First-principles data

RPBE//rev-vdW-DF2 predicts that Mo(OH)Cl$_{4}$* → MoOCl$_{4}$* + H* on Mo(321) has a reaction barrier measured from the adsorbed reactant of 0.83 eV.

r²SCAN+rVV10//rev-vdW-DF2 gives the reaction CHCHCHCHCCHC* → CCHCHCHCCHC* + H* on Ru(10-11) (remark: the same calculation in rev-vdW-DF2 missed its lab check) a reaction barrier measured from the adsorbed reactant of 0.20 eV.

RPBE//rev-vdW-DF2 predicts that the dissociation of BN(C(CH$_{3}$)(NCH$_{3}$))(CH$_{3}$)* into Me-amd* and B* on the Ir(111) surface (Me-amd: N,N'-dimethylacetamidinate) has a reaction barrier measured from the adsorbed reactant of 1.78 eV.

RPBE//rev-vdW-DF2 gives the reaction BHOC(CF3)(CHC(CF3)(O))* → hfac* + BH* on Rh(211) (hfac: hexafluoroacetylacetonate) (remark: further bonds break past the saddle) a reaction barrier measured from the adsorbed reactant of 0.65 eV.